DFT results

Task: estimate the r2SCAN-L result for AgLiSe in Cmme.
Answer: E_form -0.7 eV/atom

Task: estimate the PBEsol result for Rb4NaH5 in R-3m.
Answer: E_form -0.2 eV/atom

Q: What does BEEF-vdW give for In6GaAs7 in R3m (remark: doubtful: it includes the strain energy of another functional's geometry)?
A: The E_form is -0.2 eV/atom.

Q: What does HSE06+D3(BJ) give for vanadyl molybdate (VMoO5) in P4/n?
A: The E_form is -2.2 eV/atom.

Task: estimate the LDA result for Co2GeSi2W in P4mm (remark: doubtful: it includes the strain energy of another functional's geometry).
Answer: E_form -0.2 eV/atom

Task: estimate the r2SCAN-L result for AuLiP2 in C2/m.
Answer: E_form -0.4 eV/atom

Q: What does PBEsol give for GeHfPt in P6_3mc?
A: The E_form is -0.9 eV/atom.

Q: What does r2SCAN give for AgBiCu2 in Pmmn?
A: The E_form is 0.2 eV/atom.

Task: estimate the LDA result for Mg4HgSeTe4 in Imm2 (remark: doubtful: it includes the strain energy of another functional's geometry).
Answer: E_form -0.7 eV/atom

Task: estimate the r2SCAN+rVV10 result for Ni3Ru in I4/mmm.
Answer: E_form 0.1 eV/atom

Q: What does PET-OMAD-S (machine-learned potential) give for GaSb in P42/mnm?
A: The E_form is 0.0 eV/atom.
Experiment gives GaSb (F-43m) a formation enthalpy of -43.9 kJ/mol (298 K).

Q: What does optB86b-vdW give for Al3B2P3As2 in R3m (remark: doubtful: it includes the strain energy of another functional's geometry)?
A: The E_form is -0.2 eV/atom.

Task: estimate the HSE06 result for NSc2 in I4_1/amd.
Answer: E_form -1.3 eV/atom

Q: What does HSE06 give for Hf3N4Zr in Cmmm?
A: The E_form is -1.8 eV/atom.

Q: What does SCAN give for MoSe2Te6W3 in P3m1 (remark: doubtful: it includes the strain energy of another functional's geometry)?
A: The E_form is -0.2 eV/atom.

Task: estimate the PBEsol result for PtRhScZn in F-43m.
Answer: E_form -0.9 eV/atom